{"formula": "unpassivated germanium (100) in the p(2×2) tilted-dimer structure", "case": "surface Ge atom (bonded to 3 Ge, and to O of the adsorbate; 0.4 Å below the adsorbate-free surface's top heavy atom) beside the adsorbed product of the step H2O → OH* + H* (H2O dissociates at a bond to H), coverage 0.78 per nm²", "xc": "r²SCAN+rVV10", "remark": "the product may have lower forms", "length of the shortest germanium–germanium bond [Å]": 2.45, "longest Ge–Ge bond [Å]": 2.51, "Ge(surface)-O(adsorbate) bond distance [Å]": 1.80}
{"formula": "SiI adsorbed on Si-terminated HfSi(210) (axes b < c < a)", "xc": "r²SCAN+rVV10//rev-vdW-DF2", "remark": "the same calculation in rev-vdW-DF2 missed its lab check; some starts fell apart, so it may be short-lived", "E_form (ref. SiH4(g), HI(g), H2(g)) [eV]": -1.43}
{"formula": "monoclinic ZrO2", "sg": "P21/c, no. 14", "case": "Y substitutional on Zr, in the growth that favours it most, with chemical potentials relative to the elements of -8.3 eV for Y and -9.04 eV for Zr", "xc": "r²SCAN with HSE06 band edges", "remark": "not checked against measurements", "defect formation energy of the +1 charge state for EF at the valence band edge [eV]": 1.16}
{"formula": "Ti on Ni's site in amorphous Ni60Nb40", "case": "mean over sites", "xc": "RPBE on r²SCAN geometries", "remark": "not checked against measurements; a learned potential made the glass; only 2 sites gave a value", "substitutional energy with respect to bulk titanium and bulk nickel [eV]": 0.51}
{"formula": "zinc blende GaAs", "sg": "F-43m, no. 216", "case": "Se substitutional on As paired with a Si substitutional on As, charge 0, Cs symmetry, local vibrational mode: the highest of 3", "xc": "PBEsol at r²SCAN's lattice", "harmonic mode frequency ω (64-site supercell, Brillouin zone sampled at one point) [cm^-1]": 390}
{"formula": "clean anatase TiO2(101)", "case": "surface Ti atom (bonded to 5 O, and to C of the adsorbate; 0.7 Å below the adsorbate-free surface's top heavy atom; one of 2 alike) beside intact adsorbed MgCp2, coverage 0.86 per nm²", "xc": "PBEsol ΔSCF on r²SCAN+rVV10 geometries", "remark": "its lab check passed, but had no case like this; partly dissociated, with a bond stretched by over 18%; less sure, as electrons probably drifted into a level that the hole pulls down; less sure for a transition metal in a compound", "titanium 2p3/2 core-electron binding energy shift (ΔCEBE) from the same level in the substrate [eV]": -0.34}
{"formula": "monoclinic HfO2", "sg": "P21/c", "case": "Ti on Hf's site next to interstitial H, net spin 1 μB at charge 0 and 0 μB at charge -1, in a metastable form at charge 0", "xc": "DFT (r2SCAN)", "remark": "one charge is never the lowest (negative U)", "generalized coordinate change ΔQ, charge states 0/-1 [amu^½ Å]": 5.01, "largest atomic displacement between the 0 and -1 charge states [Å]": 1.05}
{"formula": "Sb_Al in RuAl(110) (Al/Ru-terminated, site depth 2.1 Å)", "xc": "RPBE on rescaled rev-vdW-DF2 geometries", "remark": "the same calculation in rev-vdW-DF2 missed its lab check on pure metals", "substitutional impurity formation energy (μ_Sb set by gaseous SbH3 minus 3/2 H2, μ_Al by bulk solid Al) [eV]": 0.14, "E_segr from a like site at 4.2 Å depth to this site (negative if exothermic) [eV]": 0.03}
{"formula": "one B atom on free-standing monolayer h-BN with a 21.8° tilt boundary of pentagons and heptagons, with B-B bonds", "case": "the relaxed defect's two sides differ, and one is called the upper", "xc": "HSE06-D3(BJ) on r²SCAN+rVV10 geometries", "remark": "barely checked against measurements", "binding energy Eb at the lowest-energy site (with respect to the isolated atom, positive for binding) [eV]": 2.80, "deepest-site energy with respect to the adsorbed atom on the undefected layer [eV]": -2.21}
{"formula": "AlN with dual cation substitution by Zn (16.7%) and Zr (16.7%) in the layered-hexagonal (h-BN-type) phase, layers held planar", "case": "clamped to the wurtzite phase's (0001) plane at -3% biaxial strain, one quasi-random Al32Zn8Zr8N48 cell", "xc": "r²SCAN+rVV10", "ECN(N)": 3.2, "average bond length of N [Å]": 1.837}
{"formula": "AlN", "sg": "P63mc", "case": "S on N's site at the perfect basal screw dislocation, Burgers vector 1/3⟨11-20⟩, line along ⟨11-20⟩, core structure: shuffle set, in the middle of a six-membered ring, one defect per 12.4 Å of line", "xc": "DFT (r2SCAN)", "remark": "not checked against measurements", "+1/-1 charge-state transition energy at the dislocation core, referenced to the bulk valence band edge [eV]": 4.01}
{"formula": "BaF2", "sg": "Fm-3m", "case": "fluorite-type structure, in tension along [110], other stresses relaxed", "xc": "HSE06 on r²SCAN geometries", "remark": "the same calculation in r2SCAN missed its lab check; in r2SCAN an instability sets in before the peak", "tensile σ_ideal (estimated at r2SCAN ε_peak) [GPa]": 8.19}
{"formula": "zircon-type HfSiO4", "case": "N substitutional on O paired with a P substitutional on Si, in its lowest form at each charge", "xc": "hybrid DFT (HSE06)", "remark": "not checked against measurements", "relaxation volume for q = -2, EF at the VBM [Å³]": 8.4, "defect relaxation volume in charge state -2 at EF = E_CBM [Å³]": 0.5, "dE_f/dε_∥ ((001) biaxial strain, tension positive, charge state -2, EF = E_VBM) [meV/%]": -49, "dE_f/dε for uniaxial stress ∥ [100] (ε > 0 in tension, q = -2, EF = E_VBM, min. over orientations) [meV/%]": -25, "max. dE_f/dε over orientations (uniaxial stress ∥ [100], tensile ε > 0, q = -2, EF = E_VBM) [meV/%]": -22}
{"formula": "the transition state of the gas-phase oxidative addition PtCl2(CO) + HBr → PtHBrCl2(CO)", "case": "singlet path", "xc": "ωB97X-D3(BJ)", "magnitude of the imaginary vibrational frequency [cm^-1]": 640, "C–Br bond length (additional bond between the reactants) [Å]": 4.32, "Mayer bond order for the additional inter-reactant C-Br bond": 0.13, "Hirshfeld fragment charge (first reactant) [e]": 0.01}
{"formula": "amorphous indium gallium oxide with an atomic In:Ga ratio of 2:1", "case": "O atom (neighbours Ga at 1.91 Å (which has 4 O), Ga at 1.97 Å (5 O), In at 2.23 Å (5 O), In at 2.26 Å (5 O); 2.9 Å from the defect) at an O vacancy (charge +2; the missing O was bonded to 2 In and 1 Ga; nearest metals Ga at 1.8 Å, In at 2.5 Å, In at 2.6 Å, In at 2.9 Å and In at 3.4 Å)", "xc": "r²SCAN with half a core hole", "remark": "such values missed their lab check; a learned potential made the glass; includes a lasting rearrangement of the glass", "O K-edge XAS onset shift vs. the same atom in the defect-free structure [eV]": -0.23, "shift in the center of gravity of the O K-edge absorption relative to the same atom without the defect [eV]": 0.10}
{"formula": "rhombohedral LaAlO3", "sg": "R-3c, no. 167", "case": "Ta interstitial", "xc": "hybrid DFT (HSE06)", "remark": "a lower state may be missing; the guest may have taken a host atom's site; an unsure finite-size correction; this method missed its lab check on levels", "PL FWHM (300 K, hole capture, initial charge +4) [eV]": 0.60}
{"formula": "bare (010) facet of β-phase Ga2O3", "case": "band of the Hf-O stretch of O bonded to Ga and Hf (mixed with the Ga-O stretch of O bonded to Ga and Hf; one mode per cell) at the reacting site after the step HfCl4 → HfCl3* + Cl*, 1.4 nm² cell", "xc": "r²SCAN+rVV10", "remark": "such values missed their lab check in r2SCAN+rVV10; other bonds also changed, which the equation doesn't show; the product may have lower forms", "harmonic vibrational wavenumber ν̃ [cm^-1]": 910}
{"formula": "intermediate in the aqueous oxidation of the Si-H bond of SiH(SiH3)2-H (a cluster model of silicon) by H2O2", "case": "4 further explicit waters, etchant at 1 mol/L, multistep oxidation; at this point: adduct", "xc": "B3LYP-D4/C-PCM", "length of the Si–H bond to the leaving group [Å]": 1.493, "length of the new Si-O bond [Å]": 2.128, "entering group–reaction centre–leaving group bond angle [deg]": 77}
{"formula": "bare Mo(110)", "case": "Cl atom (bonded to W, and to Mo of the surface; one of 2 alike) of intact adsorbed WCl5, coverage 0.89 per nm²", "xc": "PBEsol ΔSCF on r²SCAN+rVV10 geometries", "remark": "its lab check passed, but had no case like this; at best metastable, as a reacted form is lower", "binding energy of the Cl 2p3/2 photoemission line (zero at the Fermi level, calibrated using one measured line) [eV]": 198.86}
{"formula": "H elimination from cyclo[CH2CH2CHCHCH]* to give CpH* and H* over Al-terminated Ni2Al3(10-11)", "xc": "r²SCAN+rVV10//rev-vdW-DF2", "remark": "not checked against measurements", "reaction energy with each species adsorbed separately [eV]": -0.05}
{"formula": "Ti5Si3", "sg": "P63/mcm, no. 193", "case": "B interstitial, most stable site, B next to 6 Ti, B taken from B2H6 with release of H2", "xc": "PBEsol on rescaled r²SCAN geometries", "remark": "not checked against measurements", "solution energy without ZPE correction [eV]": -1.06, "heat of solution with the ZPE correction calculated in r2SCAN [eV]": -1.39}
{"formula": "hydrogen interstitial (H_i) in the vicinity of the SiO2–4H-SiC(1-100) interface", "case": "1.8 Å into the amorphous SiO2 from interface 2, bonded to 1 O at charge +1, bonded to 1 O at charge -1, Fermi level at the VBM of 4H-SiC, against H2 molecules", "xc": "DFT (r2SCAN)", "remark": "one site in one model; not checked against measurements", "defect formation energy E_f for q = +1 [eV]": -0.49}
{"formula": "the reaction Ir(CH2CHCHCH)(Cp)* → Ir(Cp)* + CH2CHCHCH* on Ir(100)", "xc": "r²SCAN+rVV10//rev-vdW-DF2", "remark": "this method puts whole depositions too far uphill", "reaction energy with each species adsorbed separately [eV]": -0.88}
{"formula": "Mg3CdTe4", "sg": "P-43m", "case": "vanadium (V, which isn't a vacancy) on Mg's site, an ordered alloy, with the pure elements as reservoirs", "xc": "hybrid DFT (HSE06)", "remark": "a hybrid suits this metal reservoir poorly; not checked against measurements", "defect formation energy with EF halfway between the VBM and CBM [eV]": 0.93, "lowest-formation-energy charge state at midgap [e]": 0.00, "defect formation energy of the +1 charge state for EF at the valence band edge [eV]": -0.03, "defect formation energy of the 0 charge state for EF at the valence band edge [eV]": 0.93}